Simulation summary

| Compound | Symmetry | System | Theory | Remark | Result |
|---|---|---|---|---|---|
| C40 TaSi2 | P6222 | r2SCAN structure | GGA-PBEsol | - | Sharvin conductance per unit area through the (0001) plane 0.350 ×10¹⁵ S/m²; Sharvin conductance per unit area through the (10$\bar{1}$0) plane 0.365 ×10¹⁵ S/m²; Sharvin conductance per unit area through the (11$\bar{2}$0) plane 0.378 ×10¹⁵ S/m²; Sharvin conductance per unit area through the (10$\bar{1}$1) plane 0.390 ×10¹⁵ S/m² |
| orthorhombic perovskite SrNbO$_{3}$ | - | relaxed using the r2SCAN functional, a the shortest axis and b the longest | GGA-PBEsol | - | Sharvin conductance per unit area through the (111) plane 0.499 ×10¹⁵ S/m² |
| Sr2Au6Zn3 | R-3c | r2SCAN structure | r²SCAN | - | Sharvin conductance per unit area through the (0001) plane 0.442 ×10¹⁵ S/m²; Sharvin conductance per unit area through the (10$\bar{1}$0) plane 0.414 ×10¹⁵ S/m²; Sharvin conductance per unit area through the (11$\bar{2}$0) plane 0.411 ×10¹⁵ S/m²; Sharvin conductance per unit area through the (10$\bar{1}$1) plane 0.418 ×10¹⁵ S/m² |
| orthorhombic LuNiGa$_{2}$ intermetallic | Cmcm | relaxed using the r2SCAN functional, a the shortest axis and b the longest | r²SCAN | - | Sharvin conductance per unit area through the (001) plane 0.358 ×10¹⁵ S/m²; Sharvin conductance per unit area through the (100) plane 0.559 ×10¹⁵ S/m²; Sharvin conductance per unit area through the (010) plane 0.372 ×10¹⁵ S/m²; Sharvin conductance per unit area through the (110) plane 0.540 ×10¹⁵ S/m²; Sharvin conductance per unit area through the (101) plane 0.523 ×10¹⁵ S/m²; Sharvin conductance per unit area through the (011) plane 0.405 ×10¹⁵ S/m² |
| ZrBr | R-3m | r2SCAN structure | LAK | without dispersion, so weakly bound layers or chains may lie too far apart; its Fermi surface is small, so slight doping could change this greatly; it has a gap, or nearly one, in some functional, so may be no metal | Sharvin conductance per unit area through the (0001) plane 0.00231 ×10¹⁵ S/m²; Sharvin conductance per unit area through the (10$\bar{1}$0) plane 0.0236 ×10¹⁵ S/m²; Sharvin conductance per unit area through the (11$\bar{2}$0) plane 0.0233 ×10¹⁵ S/m²; Sharvin conductance per unit area through the (10$\bar{1}$1) plane 0.0234 ×10¹⁵ S/m² |
| cubic Laves phase LaNi$_{2}$ | - | r²SCAN geometry | HSE | - | Sharvin conductance per unit area through the (001) plane 0.433 ×10¹⁵ S/m²; Sharvin conductance per unit area through the (110) plane 0.480 ×10¹⁵ S/m²; Sharvin conductance per unit area through the (111) plane 0.499 ×10¹⁵ S/m² |
| cubic LiRuGa$_{2}$ intermetallic | Fm$\bar{3}$m | - | TASK | not checked against measurements | Sharvin conductance per unit area through the (001) plane 0.856 ×10¹⁵ S/m²; Sharvin conductance per unit area through the (110) plane 0.853 ×10¹⁵ S/m²; Sharvin conductance per unit area through the (111) plane 0.846 ×10¹⁵ S/m²; orientation-averaged ballistic conductance per unit area 0.855 ×10¹⁵ S/m² |
| Pt5AgSi | P4/mmm | - | GGA-PBEsol | not checked against measurements | Sharvin conductance per unit area through the (001) plane 0.888 ×10¹⁵ S/m²; Sharvin conductance per unit area through the (100) plane 0.927 ×10¹⁵ S/m²; Sharvin conductance per unit area through the (110) plane 0.906 ×10¹⁵ S/m²; Sharvin conductance per unit area through the (101) plane 0.950 ×10¹⁵ S/m²; Sharvin conductance per unit area through the (111) plane 0.901 ×10¹⁵ S/m²; orientation-averaged ballistic conductance per unit area 0.925 ×10¹⁵ S/m² |